Simulation summary

r²SCAN gives Au2InSn2Si3 (space group #156) a formation enthalpy of -0.04 eV atom⁻¹.
r²SCAN gives Pt8ReO4(PO4)(SO4)6 (space group #3) a formation enthalpy of -1.07 eV atom⁻¹.
r2SCAN+U gives YPtCrO5 (space group #19) a formation enthalpy of -2.25 eV atom⁻¹.
r²SCAN gives K3NaGe2Si2 (space group #62) a formation enthalpy of -0.18 eV atom⁻¹.